First-principles data

Task: estimate the r2SCAN+rVV10 result for Pbcn-HfO2 containing 12.5 at.% Ta (cation basis) and 6.25 at.% N (anion basis) (σ = 0, single SQS configuration, Hf28Ta4O60N4).
Answer: mean Bader charge of Ta 2.91 e, mean Bader charge of Hf 2.73 e, mean Bader charge of O -1.36 e and mean Bader charge of N -1.62 e

Task: estimate the RPBE-D3//r2SCAN+rVV10 result for NH3 adsorbed on hydroxylated anatase TiO2(001) with 4.7 × 10¹⁴ terminal OH per cm² (molecular adsorption, coverage 0.78 nm⁻²) (remark: not checked against measurements; the real surface's reconstruction is left out; at best metastable, as a reacted form is lower in r2SCAN+rVV10).
Answer: adsorption energy (negative if bound) -0.72 eV

Q: What does HSE06 ΔSCF give for a Si atom (bonded to 3 O at 1.65 to 1.67 Å and 1 Si at 2.63 Å; 1.4 Å from the defect's centre; 1.8 Å into the amorphous SiO2 from the interface) at an O vacancy (charge 0; 2.7 Å into the amorphous SiO2 from the interface) in a stack of SiO2/Si3N4 (remark: atoms' shifts narrowly missed their lab check; one small model of the interface; the frozen core made Si's shifts 12% too large in test molecules)?
A: The core-level Si 2p binding-energy shift (relative to the same atom without the defect) is -0.71 eV.

Task: estimate the rev-vdW-DF2 result for atomic B on Si-terminated IrSi(011) (axes b < a < c).
Answer: shortest bond from adsorbate B to surface Ir 2.04 Å and shortest bond from adsorbate B to surface Si 2.14 Å